Computed values

r2SCAN meta-GGA predicts that a defect pair of Mg substituting for Si and C substituting for O in alpha-quartz silica (P3$_2$21) (remark: C_O–Mg_Si(-4) may not be converged) has a binding energy (positive if they attract) (C_O(-2) + Mg_Si(-2) → C_O–Mg_Si(-4)) of -3.87 eV.
r²SCAN+rVV10 with HSE06 band edges gives a Mo interstitial in ordered W$_{0.5}$Mo$_{0.5}$S$_2$ (Amm2) (growth conditions most conducive to defect formation) a formation energy with Fermi level at valence band top (charge +3) of 3.15 eV, a formation energy with Fermi level at valence band top (charge +2) of 2.87 eV, a formation energy with Fermi level at valence band top (charge +1) of 3.14 eV, a formation energy with Fermi level at valence band top (charge 0) of 4.09 eV, a formation energy with Fermi level at valence band top (charge -1) of 5.36 eV and a formation energy with Fermi level at valence band top (charge -2) of 7.03 eV.
r2SCAN meta-GGA gives the (011) face of gallium metaphosphate (P2$_1$/c) (half a layer of Ga$_2$O$_6$ termination above P) an outer atoms move out from slab middle (Ga) of -0.58 Å.
HSE06 hybrid DFT predicts that the (100) face of AlCr$_5$Se$_8$ (aluminum chromium selenide) (F-43m) (half a layer of Cr termination above 2 Se, from the bulk band edges) has an ionization energy of 5.2 eV.
HSE06 hybrid DFT predicts that the (100) face of nickel metasilicate (C2/c) (half a layer of Ni termination above 2 O, from the bulk band edges) has an ionization energy of 6.4 eV.
r²SCAN with HSE06 band edges predicts that Er substituting for Cu in delafossite copper scandium oxide (R-3m) (growth conditions most conducive to defect formation) has a formation energy with Fermi level at valence band top (charge +2) of 1.17 eV.
r²SCAN with HSE06 band edges predicts that O on P's site in Au3SnP7 (P21/m) (site 4f at 0.28 0.09 0.2) has a transition level above valence band (+1/-1) of 0.26 eV and a transition level below conduction band (+1/-1) of 0.21 eV.
r2SCAN meta-GGA gives the (100) face of ordered FeSe$_{1.5}$S$_{0.5}$ (Pm) (S termination above Fe) a work function of 5.5 eV.
r²SCAN with HSE06 band edges gives a Ru vacancy defect in cubic ruthenium ditelluride (remark: further charges may be stable) a transition level above valence band (+2/+1) of 0.48 eV, a transition level below conduction band (+2/+1) of 0.26 eV, a transition level above valence band (+1/0) of 0.71 eV and a transition level below conduction band (+1/0) of 0.03 eV.
r2SCAN meta-GGA predicts that the (001) face of PrOs$_4$B$_4$ (praseodymium osmium boride) (P4$_2$/n) (Os$_2$B$_2$ termination above Pr) has an outer atoms move out from slab middle (B) of -0.17 Å and an outer atoms move out from slab middle (Os) of -0.19 Å.
r2SCAN meta-GGA gives the (110) face of Co$_4$Ga$_3$Ge (cobalt gallium germanide) (P4/mmm) (Co$_4$Ga$_3$Ge termination above Co$_4$Ga$_3$Ge) an outer atoms move out from slab middle (Co) of -0.04 Å, an outer atoms move out from slab middle (Ga) of 0.08 Å and an outer atoms move out from slab middle (Ge) of 0.16 Å.
r2SCAN meta-GGA predicts that a neutral Cl vacancy defect in rocksalt potassium chloride (net charge 0, unpaired electrons: 1) (remark: this method missed its lab check) has a formation energy (against half a free Cl2 molecule) of 4.89 eV.
DD-RSH-CAM predicts that an interstitial H atom in K$_3$OI (Pm-3m) has a transition level above valence band (+1/-1) of 3.83 eV and a transition level below conduction band (+1/-1) of 0.41 eV.
HSE06 hybrid DFT gives the (01-12) face of Sr$_3$ZnPtO$_6$ (strontium zinc platinum oxide) (R-3c) (O termination above Sr, from the bulk band edges) an electron affinity of 1.5 eV.
r2SCAN meta-GGA gives the (110) face of D03 Ta$_3$W (Ta$_3$W termination above Ta$_3$W) a work function of 4.8 eV.
r²SCAN with HSE06 band edges predicts that an O interstitial in tricalcium tungstate (R-3) (remark: further charges may be stable) has an emission width at 300 K (hole capture at charge -2) of 0.66 eV.